Crystal	System	Method	Remark	Result
amorphous In-Ga-Zn oxide (In:Ga:Zn = 5:1:6)	O atom (bonded to 2 In and 2 Zn at 1.92 to 2.31 Å), defect-free, quenched sample 7	DFT-r2SCAN	such values missed their lab check; a learned potential made the glass	¹⁷O quadrupolar coupling constant C_Q 2.70 MHz; asymmetry parameter η of the electric field gradient tensor 0.30
amorphous In-Ga mixed oxide with a molar In-to-Ga ratio of 1:2	O atom (bonded to 3 In and 1 Ga; 3.22 Å from the defect) at interstitial H (charge +1; as a hydroxyl; nearest metals Ga at 2.3 Å, In at 2.4 Å, In at 2.6 Å, Ga at 2.7 Å and In at 2.9 Å)	LAK on r2SCAN geometries	such values missed their lab check; a learned potential made the glass; the sign means little, as η is near 1	¹⁷O quadrupolar coupling constant C_Q 1.46 MHz
amorphous Ga2O3	O atom (bonded to 3 Ga; 3.96 Å from the defect) at an O vacancy (charge +2; the missing O was bonded to 3 Ga; nearest metals Ga at 2.0 Å, Ga at 2.2 Å, Ga at 2.6 Å, Ga at 3.1 Å and Ga at 3.4 Å)	DFT-r2SCAN	such values missed their lab check; a learned potential made the glass	¹⁷O quadrupolar coupling constant C_Q 5.14 MHz; asymmetry parameter η of the electric field gradient tensor 0.23
amorphous In-Zn mixed oxide with a molar In-to-Zn ratio of 5:1	O atom (bonded to 4 In; 3.13 Å from the defect) at an O vacancy holding one H (charge +1; as H on metal; the missing O was bonded to 3 In and 1 Zn; nearest metals In at 2.1 Å, In at 2.2 Å, In at 2.6 Å, Zn at 3.3 Å and In at 3.4 Å)	HSE06 on r2SCAN geometries	such values missed their lab check; a learned potential made the glass	¹⁷O quadrupolar coupling constant C_Q 3.76 MHz
amorphous phase of In-Ga-Zn-O with 10:1:1 cation stoichiometry	O atom (bonded to 3 In and 1 Zn; 2.60 Å from the defect) at interstitial H (charge +1; as a hydroxyl; nearest metals In at 2.7 Å, In at 2.7 Å, In at 2.9 Å, Zn at 3.1 Å and In at 3.1 Å)	HSE06 on r2SCAN geometries	such values missed their lab check; a learned potential made the glass; the sign means little, as η is near 1	¹⁷O quadrupolar coupling constant C_Q -2.15 MHz
amorphous In-Ga oxide (In:Ga = 2:1)	O atom (bonded to 1 In and 2 Ga at 1.83 to 2.19 Å), defect-free, quenched sample 3	DFT-r2SCAN	such values missed their lab check; a learned potential made the glass	¹⁷O quadrupolar coupling constant C_Q 6.21 MHz; asymmetry parameter η of the electric field gradient tensor 0.37
amorphous In-Zn oxide (In:Zn = 1:2)	O atom (bonded to 2 In and 2 Zn; 2.77 Å from the defect) at an O vacancy with two H 4.3 Å away (charge 0; as two H on metals; the missing O was bonded to 4 In; the metals nearest to the vacant site are In at 2.2 Å, In at 2.7 Å, In at 2.7 Å, In at 2.9 Å and Zn at 3.0 Å)	HSE06 on r2SCAN geometries	such values missed their lab check; a learned potential made the glass; includes a lasting rearrangement of the glass	¹⁷O quadrupolar coupling constant C_Q 2.48 MHz
amorphous Ga-Zn mixed oxide with a molar Ga-to-Zn ratio of 5:1	O atom (bonded to 3 Ga; 3.80 Å from the defect) at an O vacancy with one H 3.9 Å away (charge -1; as H on metal; the missing O was bonded to 2 Ga and 2 Zn; the metals nearest to the vacant site are Ga at 1.4 Å, Ga at 1.7 Å, Ga at 2.1 Å, Ga at 3.0 Å and Ga at 3.6 Å)	DFT-r2SCAN	such values missed their lab check; a learned potential made the glass; metals trap two of the electrons	¹⁷O quadrupolar coupling constant C_Q 5.91 MHz; asymmetry parameter η of the electric field gradient tensor 0.57
low-density a-InGaZnO₄ model with ρ = 5.53 g·cm⁻³	O atom (bonded to 1 Ga and 2 Zn; 2.64 Å from the defect) at an O vacancy with one H 2.2 Å away (charge -1; as H on metal; the missing O was bonded to 2 In and 1 Ga; the metals nearest to the vacant site are In at 1.4 Å, In at 1.9 Å, Ga at 2.9 Å, Zn at 3.0 Å and Ga at 3.1 Å)	DFT-r2SCAN	such values missed their lab check; a learned potential made the glass; it may ionize in a larger cell; metals trap two of the electrons, and in HSE06 such forms are almost never as stable as charge +1	¹⁷O quadrupolar coupling constant C_Q 5.10 MHz; asymmetry parameter η of the electric field gradient tensor 0.53
amorphous In-Ga mixed oxide with a molar In-to-Ga ratio of 1:5	O atom (neighbours Ga at 1.78 Å (which has 5 O), Ga at 1.78 Å (4 O); 3.88 Å from the defect) at an O vacancy (charge 0; the missing O was bonded to 2 In and 2 Ga; nearest metals Ga at 1.0 Å, Ga at 2.2 Å, In at 2.2 Å, In at 2.8 Å and Ga at 3.2 Å)	HSE06 on r2SCAN geometries	such values missed their lab check; a learned potential made the glass	¹⁷O quadrupolar coupling constant C_Q -5.65 MHz; asymmetry parameter η of the electric field gradient tensor 0.75
amorphous Ga-Zn mixed oxide with a molar Ga-to-Zn ratio of 1:1	O atom (bonded to 2 Ga and 1 Zn; 2.91 Å from the defect) at an O vacancy holding two H (charge 0; as two H on metals; the missing O was bonded to 1 Ga and 2 Zn; nearest metals Ga at 1.8 Å, Zn at 2.0 Å, Zn at 2.1 Å, Zn at 2.8 Å and Zn at 3.7 Å)	HSE06 on r2SCAN geometries	such values missed their lab check; a learned potential made the glass	¹⁷O quadrupolar coupling constant C_Q 4.95 MHz
amorphous phase of In-Ga-Zn-O with 5:1:3 cation stoichiometry	O atom (bonded to 2 In and 2 Zn; 3.69 Å from the defect) at interstitial H (charge -1; as a hydroxyl; nearest metals Ga at 2.3 Å, Zn at 2.4 Å, In at 2.7 Å, Zn at 2.8 Å and In at 2.9 Å)	DFT-r2SCAN	such values missed their lab check; a learned potential made the glass; it may ionize in a larger cell; metals trap two of the electrons, and in HSE06 such forms are almost never as stable as charge +1; includes a lasting rearrangement of the glass	¹⁷O quadrupolar coupling constant C_Q 2.42 MHz; asymmetry parameter η of the electric field gradient tensor 0.80